Task: estimate the r2SCAN, from the Fermi surface result for cubic KHgZnF₆ (F4̄3m).
Answer: average plasma frequency 2.80 eV

Q: What does r2SCAN, from the Fermi surface give for cubic NbW₃ (Fm3̄m)?
A: The average plasma frequency is 7.03 eV.

Q: What does r2SCAN, from the Fermi surface give for hexagonal Ni₂Te (P6₃/mmc)?
A: The average plasma frequency is 5.66 eV.

Q: What does r2SCAN+D4, from the Fermi surface give for SbTe2 (P-3m1)?
A: The average plasma frequency is 4.54 eV.

Q: What does r2SCAN, from the Fermi surface give for γ-Cu3Sn (Fm-3m)?
A: The average plasma frequency is 7.90 eV.

Q: What does r2SCAN+rVV10, from the Fermi surface give for monoclinic Sr₇Ge₅N₄ (P2₁/m)?
A: The average plasma frequency is 2.09 eV.

Task: estimate the r2SCAN, from the Fermi surface result for orthorhombic Sc₄BiS₂ (Cmcm).
Answer: average plasma frequency 2.10 eV

Q: What does r2SCAN, from the Fermi surface give for AuZn2 (Pnma)?
A: The average plasma frequency is 7.69 eV.

Task: estimate the r2SCAN, from the Fermi surface result for Nb2S (P4/nmm).
Answer: average plasma frequency 3.65 eV

Task: estimate the r2SCAN, from the Fermi surface result for hexagonal NiFe₂AlTe₂ (P6₃/mmc).
Answer: average plasma frequency 1.68 eV

Q: What does r2SCAN+rVV10, from the Fermi surface give for Sb2Te (P-3m1)?
A: The average plasma frequency is 9.01 eV.

Q: What does r2SCAN, from the Fermi surface give for hexagonal NiGa (P6/mmm)?
A: The average plasma frequency is 5.61 eV.

Q: What does r2SCAN, from the Fermi surface give for tetragonal Ir₂Al₃ (P4̄c2)?
A: The average plasma frequency is 3.55 eV.

Q: What does r2SCAN, from the Fermi surface give for tetragonal CsBa₃Ca₄ (P4/mmm)?
A: The average plasma frequency is 1.61 eV.

Task: estimate the r2SCAN, from the Fermi surface result for trigonal KAu₅Ga₈ (P3̄m1).
Answer: average plasma frequency 4.87 eV

Q: What does r2SCAN, from the Fermi surface give for trigonal Zn₂GaAl₃ (P3̄m1)?
A: The average plasma frequency is 10.05 eV.